Simulation summary

LaTiPO (P4/nmm), Se substituting for P, 1 in 8; r²SCAN+SOC; density of states within about 0.4 eV of the Fermi energy: 0.459 states/eV per atom
cubic La₃CdO₄ (Pm3̄m), phosphorus-for-oxygen substitution (next to 6 La), 25% P doping; r²SCAN; density of states within about 0.4 eV of the Fermi energy: 0.355 states/eV per atom
tetragonal Y₂IrNi₃As₄ (P4̄m2), silicon-for-arsenic substitution (site 1 of 3), on 1 of 16 sublattice sites; PBEsol; density of states within about 0.4 eV of the Fermi energy: 0.494 states/eV per atom
orthorhombic CsUCuS₃ (Cmcm), nitrogen-for-sulfur substitution (6-fold site), on 1 of 18 sublattice sites; PBEsol; density of states within about 0.4 eV of the Fermi energy: 0.943 states/eV per atom; spin polarization near E_F: 95.21 %; total magnetic moment per cell: 11 μ_B; highest spin moment of any atom: 1.771 μ_B